Calculated properties

We ran r2SCAN+rVV10 on originally bare NbN(100) in which 7.7 N per nm² were replaced by 3 F apiece (0.78 nm² cell) (remark: a rebuilt layer, which a real surface needn't reach; from a provisional projection; r2SCAN+rVV10's magnetism here may be an artefact; the slab may be too thin) and found that its mean ICOHP of the intact back bonds to N before the modification (lifted surface Nb bonded to 2 F of the added atoms) is -2.99 eV and its mean ICOHP of the intact back bonds to N after the modification (lifted surface Nb bonded to 2 F of the added atoms) is -3.63 eV.